[DFT-HSE06] V_O near the a-La2O3/a-HfO2 interface, 5.7 Å from interface 1 in a-La2O3, coordinated by 4 La (remark: one site in one model; this method missed its lab check): A_iso(139La) of the atom with the highest spin population, q = +1 = 469.8 MHz